Zr2Sr2N5 (P4/mmm) was studied in SG4, where its volume equals 16.0 Å³/atom.